Calculated properties

crystal  symmetry  method  remark  E_form [eV atom⁻¹]  experiment
CuMg5O6  Cm, no. 8  LDA  doubtful: it includes the strain energy of another functional's geometry  -2.63  -
RuMo  P-3m1, no. 164  GGA-PBEsol  -  0.18  -
TiHfSrBaO6  Pmmm, no. 47  WC  -  -3.49  -
Au2Sr2SiGe  Pmm2, no. 25  GGA-PBE  doubtful: it includes the strain energy of another functional's geometry  -0.65  -
Pb3C2Ge  P3m1, no. 156  GGA-PBEsol  doubtful: it includes the strain energy of another functional's geometry  1.15  -
LiCNi3  Pm-3m, no. 221  LDA  -  -0.10  -
Zn2PdTi  Fm-3m, no. 225  r²SCAN  -  -0.39  -
Cs2SnPbCl6  P4/mmm  LDA  -  -1.64  -
Ti3Si3N8  P-6  MACE-MPA-0 (machine-learned potential)  -  -1.14  -
NiSi  Pmmn  GGA-PBE  -  -0.45  NiSi (Pnma): formation enthalpy = -20.6 kcal/mol (298 K)
AlGa6Sb3As4  R3m, no. 160  GGA-PBEsol  -  -0.22  -
HfSiC2  P3m1, no. 156  rSCAN  doubtful: it includes the strain energy of another functional's geometry  -0.20  -
C40 VSi2  P6422  MACE-MPA-0 (machine-learned potential)  -  -0.49  formation enthalpy = -125.6 kJ/mol (hexagonal)
YAu4Al8  I4/mmm  LDA  doubtful: it includes the strain energy of another functional's geometry  -0.37  -
Sn3La2SrO9  P-3m1, no. 164  GGA-PBE  doubtful: it includes the strain energy of another functional's geometry  -2.05  -
GaScO3  C2/m, no. 12  GGA-PBE  doubtful: it includes the strain energy of another functional's geometry  -2.59  -